First-principles data

According to LDA, Co5CuMo2 (Amm2) (remark: doubtful: it includes the strain energy of another functional's geometry) has a formation energy of -0.06 eV per atom.
At the PBEsol+D3(BJ) level, C4H15B11Br6Si (P-1) (remark: doubtful: it includes the strain energy of another functional's geometry) shows a formation energy of -0.34 eV per atom.